DFT results

crystal  symmetry  system  method  result
1T'-TaTe2  C2/m  +2.4% biaxial strain in the (001) plane  PBE+D3(BJ)  distance from tellurium to the furthest atom in its first coordination sphere 2.892 Å; out-of-plane strain normal to (001) -0.739 %
Mo4S5Te3  Pm, monoclinic  [010] axis strained uniaxially by +1%  PBE+D3(BJ)  distance from tellurium to the furthest atom in its first coordination sphere 2.707 Å; average transverse strain -0.184 %
K2TeOF4  Cmcm, orthorhombic  at a pressure of 4.5 GPa  r2SCAN meta-GGA  distance from tellurium to the furthest atom in its first coordination sphere 1.787 Å; relative change in volume ΔV/V_0 -11.94 %
Cd4SeTe3  Pmm2, orthorhombic  (100) biaxial strain, ε = -4.5%  r2SCAN meta-GGA  distance from tellurium to the furthest atom in its first coordination sphere 2.807 Å; out-of-plane strain normal to (100) 4.704 %